At the DFT (PBEsol) level, ThTiB4 (Cmmm, #65) (fixed ThVB4 cell) shows a density of states N(E) averaged over approximately E_F ± 0.4 eV of 0.330 states/eV per atom.